Calculated properties

- GeTiTe3 (space group R-3): r2SCAN+D3(BJ) (remark: doubtful) volume per atom 28 Å³/atom
- Mn₂IrPtSn₂ (space group P4̄m2, no. 115): r2SCAN volume per atom 20 Å³/atom
- Zr₇TiO₄ (space group P3m1, no. 156): SevenNet-l3i5 (machine-learned potential) (remark: doubtful: it relaxed to a cell whose proportions differ from the given one's by over 8%) volume per atom 15 Å³/atom
- FrCdI₃ (space group C2/m, no. 12): r2SCAN+rVV10 volume per atom 46 Å³/atom